DFT results

Formula; Symmetry; System; Theory; Remark; Result
orthorhombic Al2Fe2O9Sb2; Pbam, orthorhombic; temperature: 300, mass of: Sb, mass: 209.0; Boltzmann equation in r²SCAN+U, with Sb's mass set to 209; without scattering by spins; "orientation-averaged phonon thermal conductivity at room temperature from the Boltzmann transport equation using r²SCAN+U and a modified mass for one element 9.31 W/m-K; largest principal value of the r2SCAN+U BTE lattice thermal conductivity tensor at room temperature after mass substitution on one element 11.22 W/m-K; lattice thermal conductivity along the least conductive direction at room temperature (BTE, r2SCAN+U, atomic mass of one element modified) 8.03 W/m-K; ratio of highest to lowest directional lattice thermal conductivity at room temperature from the Boltzmann transport equation with r2SCAN+U and a modified atomic mass for one element 1.40; average isotopically pure lattice thermal conductivity at room temperature (BTE, r2SCAN+U, atomic mass of one element modified) 9.39 W/m-K; r²SCAN+U phonon BTE thermal conductivity in the a direction at room temperature with a modified mass for one atomic species 8.03 W/m-K"
Cu3CdO4; Pm-3n; temperature: 300, mass of: Cd, mass: 40.1; Boltzmann equation in r²SCAN+U, with Cd's mass set to 40.1; without scattering by spins; "orientation-averaged phonon thermal conductivity at room temperature from the Boltzmann transport equation using r²SCAN+U and a modified mass for one element 10.91 W/m-K; largest principal value of the r2SCAN+U BTE lattice thermal conductivity tensor at room temperature after mass substitution on one element 10.91 W/m-K; lattice thermal conductivity along the least conductive direction at room temperature (BTE, r2SCAN+U, atomic mass of one element modified) 10.91 W/m-K; ratio of highest to lowest directional lattice thermal conductivity at room temperature from the Boltzmann transport equation with r2SCAN+U and a modified atomic mass for one element 1.00; average isotopically pure lattice thermal conductivity at room temperature (BTE, r2SCAN+U, atomic mass of one element modified) 11.03 W/m-K; r²SCAN+U phonon BTE thermal conductivity in the a direction at room temperature with a modified mass for one atomic species 10.91 W/m-K"
orthorhombic CaCu2O3; Cmmm, orthorhombic; temperature: 300, mass of: Ca, mass: 87.6; Boltzmann equation in r²SCAN+U, with Ca's mass set to 87.6; without scattering by spins; "orientation-averaged phonon thermal conductivity at room temperature from the Boltzmann transport equation using r²SCAN+U and a modified mass for one element 5.16 W/m-K; largest principal value of the r2SCAN+U BTE lattice thermal conductivity tensor at room temperature after mass substitution on one element 6.81 W/m-K; lattice thermal conductivity along the least conductive direction at room temperature (BTE, r2SCAN+U, atomic mass of one element modified) 3.92 W/m-K; ratio of highest to lowest directional lattice thermal conductivity at room temperature from the Boltzmann transport equation with r2SCAN+U and a modified atomic mass for one element 1.74; average isotopically pure lattice thermal conductivity at room temperature (BTE, r2SCAN+U, atomic mass of one element modified) 5.19 W/m-K; r²SCAN+U phonon BTE thermal conductivity in the a direction at room temperature with a modified mass for one atomic species 6.81 W/m-K"
tetragonal Mg4O5V; I4/m, tetragonal; temperature: 300, mass of: V, mass: 24.3; Boltzmann equation in r²SCAN+U, with V's mass set to 24.3; without scattering by spins; "orientation-averaged phonon thermal conductivity at room temperature from the Boltzmann transport equation using r²SCAN+U and a modified mass for one element 38.77 W/m-K; largest principal value of the r2SCAN+U BTE lattice thermal conductivity tensor at room temperature after mass substitution on one element 39.20 W/m-K; lattice thermal conductivity along the least conductive direction at room temperature (BTE, r2SCAN+U, atomic mass of one element modified) 37.89 W/m-K; ratio of highest to lowest directional lattice thermal conductivity at room temperature from the Boltzmann transport equation with r2SCAN+U and a modified atomic mass for one element 1.03; average isotopically pure lattice thermal conductivity at room temperature (BTE, r2SCAN+U, atomic mass of one element modified) 41.91 W/m-K; r²SCAN+U phonon BTE thermal conductivity in the a direction at room temperature with a modified mass for one atomic species 39.20 W/m-K"
monoclinic Ge3Ni2O8; C2/m, monoclinic; temperature: 300, grain: 50, mass of: Ni, mass: 235.0; Boltzmann equation in r²SCAN+U, with Ni's mass set to 235; without scattering by spins; "orientation-averaged phonon thermal conductivity at room temperature from the Boltzmann transport equation using r²SCAN+U and a modified mass for one element 13.64 W/m-K; largest principal value of the r2SCAN+U BTE lattice thermal conductivity tensor at room temperature after mass substitution on one element 16.37 W/m-K; lattice thermal conductivity along the least conductive direction at room temperature (BTE, r2SCAN+U, atomic mass of one element modified) 11.74 W/m-K; ratio of highest to lowest directional lattice thermal conductivity at room temperature from the Boltzmann transport equation with r2SCAN+U and a modified atomic mass for one element 1.39; average isotopically pure lattice thermal conductivity at room temperature (BTE, r2SCAN+U, atomic mass of one element modified) 14.24 W/m-K; r²SCAN+U phonon BTE thermal conductivity in the a direction at room temperature with a modified mass for one atomic species 11.83 W/m-K"
MgFeGaO4; P4122; temperature: 300, mass of: Mg, mass: 300.0; Boltzmann equation in r²SCAN+U, with Mg's mass set to 300; without scattering by spins; "orientation-averaged phonon thermal conductivity at room temperature from the Boltzmann transport equation using r²SCAN+U and a modified mass for one element 14.50 W/m-K; largest principal value of the r2SCAN+U BTE lattice thermal conductivity tensor at room temperature after mass substitution on one element 15.56 W/m-K; lattice thermal conductivity along the least conductive direction at room temperature (BTE, r2SCAN+U, atomic mass of one element modified) 13.97 W/m-K; ratio of highest to lowest directional lattice thermal conductivity at room temperature from the Boltzmann transport equation with r2SCAN+U and a modified atomic mass for one element 1.11; average isotopically pure lattice thermal conductivity at room temperature (BTE, r2SCAN+U, atomic mass of one element modified) 15.32 W/m-K; r²SCAN+U phonon BTE thermal conductivity in the a direction at room temperature with a modified mass for one atomic species 13.97 W/m-K"
monoclinic CdCuMn2O6; C2/m, monoclinic; temperature: 300, mass of: Cd, mass: 200.6; Boltzmann equation in r²SCAN+U, with Cd's mass set to 200.6; without scattering by spins; "orientation-averaged phonon thermal conductivity at room temperature from the Boltzmann transport equation using r²SCAN+U and a modified mass for one element 7.72 W/m-K; largest principal value of the r2SCAN+U BTE lattice thermal conductivity tensor at room temperature after mass substitution on one element 9.12 W/m-K; lattice thermal conductivity along the least conductive direction at room temperature (BTE, r2SCAN+U, atomic mass of one element modified) 5.04 W/m-K; ratio of highest to lowest directional lattice thermal conductivity at room temperature from the Boltzmann transport equation with r2SCAN+U and a modified atomic mass for one element 1.81; average isotopically pure lattice thermal conductivity at room temperature (BTE, r2SCAN+U, atomic mass of one element modified) 7.83 W/m-K; r²SCAN+U phonon BTE thermal conductivity in the a direction at room temperature with a modified mass for one atomic species 8.96 W/m-K"
Mg2VCl6; C2/m; temperature: 300, mass of: V, mass: 24.3; Boltzmann equation in r²SCAN+U+rVV10, with V's mass set to 24.3; without scattering by spins; "orientation-averaged phonon thermal conductivity at room temperature from the Boltzmann transport equation using r²SCAN+U and a modified mass for one element 7.95 W/m-K; largest principal value of the r2SCAN+U BTE lattice thermal conductivity tensor at room temperature after mass substitution on one element 11.61 W/m-K; lattice thermal conductivity along the least conductive direction at room temperature (BTE, r2SCAN+U, atomic mass of one element modified) 1.28 W/m-K; average isotopically pure lattice thermal conductivity at room temperature (BTE, r2SCAN+U, atomic mass of one element modified) 8.12 W/m-K; r²SCAN+U phonon BTE thermal conductivity in the a direction at room temperature with a modified mass for one atomic species 5.60 W/m-K; κ_ph along b (300 K, Peierls–Boltzmann equation, r²SCAN+U, mass substitution on one element) 11.61 W/m-K"
KNaMnO2; C2/m; temperature: 300, mass of: K, mass: 120.0; Boltzmann equation in r²SCAN+U, with K's mass set to 120; without scattering by spins; "orientation-averaged phonon thermal conductivity at room temperature from the Boltzmann transport equation using r²SCAN+U and a modified mass for one element 3.17 W/m-K; largest principal value of the r2SCAN+U BTE lattice thermal conductivity tensor at room temperature after mass substitution on one element 4.93 W/m-K; lattice thermal conductivity along the least conductive direction at room temperature (BTE, r2SCAN+U, atomic mass of one element modified) 1.60 W/m-K; ratio of highest to lowest directional lattice thermal conductivity at room temperature from the Boltzmann transport equation with r2SCAN+U and a modified atomic mass for one element 3.08; average isotopically pure lattice thermal conductivity at room temperature (BTE, r2SCAN+U, atomic mass of one element modified) 3.19 W/m-K; r²SCAN+U phonon BTE thermal conductivity in the a direction at room temperature with a modified mass for one atomic species 4.70 W/m-K"
tetragonal CaMg30O32V; P4/mmm, tetragonal; temperature: 300, mass of: Ca, mass: 92.9; Boltzmann equation in r²SCAN+U, with Ca's mass set to 92.9; without scattering by spins; "orientation-averaged phonon thermal conductivity at room temperature from the Boltzmann transport equation using r²SCAN+U and a modified mass for one element 23.94 W/m-K; largest principal value of the r2SCAN+U BTE lattice thermal conductivity tensor at room temperature after mass substitution on one element 24.09 W/m-K; lattice thermal conductivity along the least conductive direction at room temperature (BTE, r2SCAN+U, atomic mass of one element modified) 23.64 W/m-K; ratio of highest to lowest directional lattice thermal conductivity at room temperature from the Boltzmann transport equation with r2SCAN+U and a modified atomic mass for one element 1.02; average isotopically pure lattice thermal conductivity at room temperature (BTE, r2SCAN+U, atomic mass of one element modified) 24.83 W/m-K; r²SCAN+U phonon BTE thermal conductivity in the a direction at room temperature with a modified mass for one atomic species 24.09 W/m-K"
VO; Pmmn; temperature: 300, mass of: O, mass: 32.0; Boltzmann equation in r²SCAN+U, with O's mass set to 32; without scattering by spins; "orientation-averaged phonon thermal conductivity at room temperature from the Boltzmann transport equation using r²SCAN+U and a modified mass for one element 70.38 W/m-K; largest principal value of the r2SCAN+U BTE lattice thermal conductivity tensor at room temperature after mass substitution on one element 84.40 W/m-K; lattice thermal conductivity along the least conductive direction at room temperature (BTE, r2SCAN+U, atomic mass of one element modified) 59.93 W/m-K; ratio of highest to lowest directional lattice thermal conductivity at room temperature from the Boltzmann transport equation with r2SCAN+U and a modified atomic mass for one element 1.41; average isotopically pure lattice thermal conductivity at room temperature (BTE, r2SCAN+U, atomic mass of one element modified) 70.59 W/m-K; r²SCAN+U phonon BTE thermal conductivity in the a direction at room temperature with a modified mass for one atomic species 84.40 W/m-K"
orthorhombic ferrous dititanate; Cmcm, orthorhombic; temperature: 300, mass of: O, mass: 4.9; Boltzmann equation in r²SCAN+U, with O's mass set to 4.9; without scattering by spins; "orientation-averaged phonon thermal conductivity at room temperature from the Boltzmann transport equation using r²SCAN+U and a modified mass for one element 12.94 W/m-K; largest principal value of the r2SCAN+U BTE lattice thermal conductivity tensor at room temperature after mass substitution on one element 15.28 W/m-K; lattice thermal conductivity along the least conductive direction at room temperature (BTE, r2SCAN+U, atomic mass of one element modified) 11.24 W/m-K; ratio of highest to lowest directional lattice thermal conductivity at room temperature from the Boltzmann transport equation with r2SCAN+U and a modified atomic mass for one element 1.36; average isotopically pure lattice thermal conductivity at room temperature (BTE, r2SCAN+U, atomic mass of one element modified) 13.03 W/m-K; r²SCAN+U phonon BTE thermal conductivity in the a direction at room temperature with a modified mass for one atomic species 15.28 W/m-K"